According to r2SCAN+U, FeIn(BO₃)₂ (R3̄) has a heat of formation of -2.28 eV/atom.
At the r2SCAN+rVV10 level, MgBeSi₂P₄ (I4̄) shows a heat of formation of -0.43 eV/atom.
According to r2SCAN+rVV10, Zn4MnTe4Se (I-4) has a heat of formation of -0.57 eV/atom.
At the r²SCAN level, NbNiRh₂ (R3̄m) shows a heat of formation of -0.47 eV/atom.
At the r2SCAN+rVV10 level, RbK(OH)₂ (I4/m) shows a heat of formation of -1.45 eV/atom.
At the r²SCAN level, Co9Ge4B2 (I-42m) shows a heat of formation of -0.11 eV/atom.
At the r2SCAN+rVV10 level, CaBi₂O₄ (C2/m) shows a heat of formation of -1.90 eV/atom.
At the r²SCAN level, CrTaO₄ (I4₁md) shows a heat of formation of -2.83 eV/atom.